Simulation summary

the HfZrN<sub>2</sub> (11-20) surface (space group P-6m2) (6.3 Å film) was studied in optB88-vdW (remark: doubtful: it includes the strain energy of another functional's geometry), where its surface energy equals 2.76 J/m2.
Within PBEsol, the (100) surface of SnGeO4 (space group I-4m2) (3.9 Å film) (remark: doubtful: it includes the strain energy of another functional's geometry) is found to have a surface energy of 0.75 J/m2.